crystal	space group	case	theory	remark	result	measured
BaGe3Na3	P6_3/m	-	anisotropic Eliashberg theory in PBEsol	-	superconducting temperature by anisotropic Eliashberg theory 0.0 K	-
RbYMnWO6	P21	-	PBEsol+DMFT at 600 K with no U on the anions	-	photon energy at which an insulator's absorption reaches 5 per μm by DMFT 2.5 eV; absorption coefficient at 633 nm by DMFT 0.0 per μm; reflectance at 633 nm by DMFT 16 %; gap of the paramagnet in DMFT's optics 2.3 eV; solar absorptance of an insulator's 200 nm film by DMFT 18 %	-
Li2CdGe	Fm-3m	-	r2SCAN+rVV10	-	plasma frequency along a 6.51 eV; plasma frequency along b 6.51 eV; plasma frequency along c 6.51 eV; highest plasma frequency of any direction 6.51 eV	-
(201) As2CoLaNi surface	P4/nmm	no spin	r2SCAN	-	surface energy 1.16 J/m2	-
C2In2NbTi3	P3m1	-	r2SCAN	-	volume 15.2 Å³/atom	-
AgCa2O6Ta	P2_1/m	-	r2SCAN	-	magnetic moment 0.00 μB/atom	-
O6Sn3W	P6_3	-	r2SCAN+rVV10, averaged at 300 K	-	mean hole mass 2.86 mₑ	-
CsLaNb2O7	P4/mmm	-	r2SCAN+rVV10	-	computed band gap 2.08 eV	-
zinc blende GaSb	F-43m	-	AMSET without the carriers' screening of phonons (r2SCAN's bands fitted to HSE06's, with spin-orbit coupling)	-	Seebeck coefficient with 10¹⁹ holes per cm³ at 600 K by AMSET 304 μV/K; rate at which polar phonons scatter holes in the pure crystal at 600 K 10.2 per ps; share of polar phonons in the pure crystal's scattering of holes at 600 K 67 %; conductivity with 10¹⁹ holes per cm³ at 600 K by AMSET 343 S/cm	-
As4CdGe2Zn	I-4	-	vdW-DF-cx	-	magnetic moment 0.00 μB/atom	-
C3NSc8	R-3m	-	r2SCAN	-	shear modulus 61 GPa; Young's modulus 151 GPa	-
AuPb4Pd	I422	pair: Au Pd	a learned potential, in random cells that it relaxed and DFT didn't	-	ordering energy by a learned potential, in cells that it relaxed and DFT didn't -2 meV per atom	-
BaLi2SiTe4	I-42m	-	HSE06	-	computed least direct gap 1.43 eV	-
Ca2CuN2Ni	Pmmm	-	r2SCAN	-	density 4.29 g/cm³; energy above competing phases 2 meV/atom; cohesive energy 4.42 eV/atom; states at Fermi level 0.22 per eV per atom	-
Ga5Te8Tl3	P422	-	r2SCAN	-	formation energy -0.40 eV/atom	-
GePtY2	Amm2	-	r2SCAN	-	magnetic moment 0.00 μB/atom	-
Bi2Se4Si	R3m	-	r2SCAN+rVV10	-	density 6.82 g/cm³; energy above competing phases 198 meV/atom; cohesive energy 3.21 eV/atom	-
Ag3TeSe4	Cmmm	wavelength: 633, thickness: 10	PBEsol, from the optical spectrum	-	plasma energy of the free electrons 4.78 eV	-
Br2In	Pnna	-	HSE06+D3	-	volume 35.6 Å³/atom	-
AlBCu2Se4	I-4	gap: HSE06, wavelength: 800, thickness: 500	r2SCAN with independent particles and HSE06's gap, where absorption reaches 1 per μm	-	photon energy at which absorption reaches 1 per μm 2.83 eV	-
YSe2	Immm	-	r2SCAN+rVV10	-	density 5.39 g/cm³; energy above competing phases 41 meV/atom; cohesive energy 5.06 eV/atom	-
La2CoIrO6	P21/c	-	r2SCAN	-	density 8.34 g/cm³; energy above competing phases 26 meV/atom; cohesive energy 6.08 eV/atom; states at Fermi level 0.20 per eV per atom	-
Pd2CuSi4	R-3m	-	linear response in r2SCAN	-	electron-phonon coupling λ 0.93	-
jeppeite (K2O13Ti6)	C2/m	-	r2SCANh	-	electronic permittivity 4.50; lowest optical vibration at Γ 94 cm⁻¹; highest vibration at Γ, with the longitudinal shift 977 cm⁻¹	-
(001) LuMnSi surface	Pnma	-	r2SCAN	-	work function 3.14 eV	-
(10-1) O5Sc6 surface	C2/m	-	r2SCAN	-	surface energy 1.06 J/m2	-
(110) β-AlCo surface	-	-	r2SCAN	-	work function 4.99 eV	-
CuTiPS5	P-1	-	AMSET (on r2SCAN's bands)	-	mobility of electrons in the photodiode 17.7 cm²/(V s); mobility of holes in the photodiode 9.4 cm²/(V s)	-
GaSc5Te4	I4/m	-	r2SCAN+rVV10	-	volume 24.6 Å³/atom	-
(20-1) Ag2HgS2Se2Si surface	C2	-	r2SCAN	perhaps lowered by a distortion	surface energy 0.31 J/m2	-
Rb4RuO5	C2	(11-1) surface	r2SCAN	-	surface energy 0.32 J/m2	-
ErCl3	P63/mmc	-	r2SCAN+rVV10	-	density 3.66 g/cm³; energy above competing phases 116 meV/atom	ErCl3 (C2/m): density = 3.77 g/cm³